According to LDA, the (1 1 0) face of Hg₂CdTe₃ (F222) (thickness t = 4.5 Å) (remark: doubtful: it includes the strain energy of another functional's geometry) has a surface energy of 0.36 J/m^2. According to HSE12s, the (11-20) surface of In5AsSb4 (R-3m) (4.2 Å film) has a density of states within about 0.2 eV of the Fermi energy of 0.208 states/eV per atom. According to r2SCAN, substitutional zinc on the aluminum site (site 1 of 2) in NbTaAl₂O₈ (Cm) (1 out of 8) has a net spin magnetic moment per cell of 1 μ_B and a maximum spin magnetic moment on a single atom of 0.319 μ_B. According to PBEsol, the (112̄0) face of TiHf₂SiC₄ (P3m1) (thickness t = 6.8 Å) has a computed smallest direct gap of 0.830 eV. According to PBEsol, Cu substituting for Ge in Cr3Ge (Pm-3n) (1 in 8) has a density of states within about 0.4 eV of the Fermi energy of 0.721 states/eV per atom. At the MACE-MPA-0 (machine-learned potential) level, Sc2ZrO (Cmmm) shows a formation energy of -1.54 eV atom⁻¹. According to PBEsol, the (1 0 0) face of SnAg₂LaGe (I4mm) (thickness t = 4.4 Å) has a surface energy of 1.09 J/m^2. According to r2SCAN+rVV10, Zn₃NiRh₂ (P3̄m1) has a volume of 12.6 Å³/atom. At the PBEsol level, the neutral nitrogen interstitial in InPt₃ (C2/m) (supercell size: 32 atoms, chemical potential limit: Pt-rich) (remark: doubtful: it relaxed to a cell whose proportions differ from the given one's by over 8%) shows a formation energy E_f of 2.77 eV. According to HSE06, the (101̄0) face of ReO₃ (P6/mmm) (thickness t = 9.3 Å) (remark: doubtful: it includes the strain energy of another functional's geometry) has a surface energy of 1.15 J/m^2. According to PBEsol+SOC, substitutional cobalt on the zinc site in stannite ZnCu₂GeTe₄ (1 out of 4) (remark: doubtful: the moment doesn't fit the electron count, so bands are partly filled on this k-mesh) has a net spin magnetic moment per cell of 2.408 μ_B, a maximum spin magnetic moment on a single atom of 1.818 μ_B and a largest magnitude of the atomic orbital moment μ_L of 0.175 μ_B. At the BEEF-vdW level, a neutral missing aluminum atom in AlTi₂LaO₆ (Pmc2₁) (40-atom supercell) shows a density of states within about 0.4 eV of the Fermi energy of 0.428 states/eV per atom.